Calculations on a free-standing (100) film of 6 cation layers cut from antipolar orthorhombic (Pbca) Hf0.5Zr0.5O2 (indexed on a 10.0 × 5.2 × 5.1 Å cell, Hf and Zr in alternate planes, with 3 H2O taken up on each face per 27 Å² cell) with one-shot HSE06 on r2SCAN+rVV10 orbitals and geometries (remark: this method missed its lab check; some molecules are loosely bound and turn easily; sensitive to the arrangement of H; the k-mesh can miss a band edge) yield an E_vac − E_VBM(bulk) averaged over both surfaces of 7.27 eV.
With DD-PBE0 on HSE06 geometries, we obtain for an As_Ge center in tetragonal GeO2 (charge 0, spin 1/2, about D2h symmetry, nucleus: As with 6 O at 1.93 to 1.96 Å, part of the defect and with the most spin) (remark: this charge is never the stable one) a net unpaired spin inside the atomic Voronoi polyhedron of 0.284 electrons.